First-principles data

At the PBE level, a sheet of ZrTiSe2Te2 (+1.5% biaxial strain in its plane) shows a lowest optical phonon at the zone centre (negative if imaginary) of 48.21 cm⁻¹. According to PBE, Sc2PBr2Cl [Pmmm] ((010) biaxial strain, ε = -2%) has a lattice constant a of 5.076 Å, a lattice constant b of 5.394 Å, a lattice constant c of 5.268 Å, a density of 3.639 g/cm³, a mean distance to the nearest neighbour of 2.570 Å and a shortest distance from Cl to its first shell of neighbours of 2.538 Å. At the HSEsol level, a 2D slab of NiSnO2Cl2 (remark: doubtful) shows an ionization energy of 5.8 eV. At the r2SCAN+rVV10 level, ScPbPBr2 [P-6m2] (at 3 GPa) shows a lattice constant a of 4.163 Å, a lattice constant c of 10.64 Å, a density of 4.605 g/cm³, a mean distance to the nearest neighbour of 2.784 Å, a shortest distance from P to its first shell of neighbours of 2.404 Å and a longest distance from P to its first shell of neighbours of 2.404 Å. According to rev-vdW-DF2, Sn2Ge2SeSTe2 [Pm] ((001) biaxial strain, ε = +3%) has a lattice constant a of 4.936 Å, a lattice constant b of 4.211 Å, a lattice constant c of 10.94 Å, a density of 5.471 g/cm³, a mean distance to the nearest neighbour of 2.719 Å and a shortest distance from Sn to its first shell of neighbours of 2.647 Å. According to MACE-MPA-0 (machine-learned potential), CdNiO2 [Fd-3m] has a bulk modulus of 174 GPa. At the SevenNet-0 (machine-learned potential) level, Sc2InGaO6 [R3] shows a shear modulus (Hill average) of 66.55 GPa, a Young's modulus (Hill average) of 176.5 GPa, an elastic constant C11 of 282.4 GPa, an elastic constant C12 of 143.8 GPa, an elastic constant C13 of 113.0 GPa and an elastic constant C33 of 230.7 GPa. At the rev-vdW-DF2 level, Na2Co3F8 [R-3m] shows a largest spin moment on one atom of 2.669 μB. At the LDA level, GeZr2TiO8 [Pmm2] shows a density of 5.827 g/cm³, a mean distance to the nearest neighbour of 1.934 Å, a lattice constant a of 3.415 Å, a lattice constant b of 6.969 Å, a lattice constant c of 5.159 Å and a mean distance from the Ge site to its 8 nearest neighbours of 2.165 Å. According to revPBE, HfTi3N4 [P4/mmm] ((001) biaxial strain, ε = +1%) has a density of states within about 0.2 eV of the Fermi level of 0.428 states/eV per atom. At the LDA level, LiRhGa2 [Fm-3m] shows a density of states within about 0.2 eV of the Fermi level of 0.423 states/eV per atom and a mean Fermi velocity of 7.615 10⁵ m/s. According to PBEsol, Co6TaGeSi [P-6] (ISPIN = 1) has a volume of 11 Å³/atom.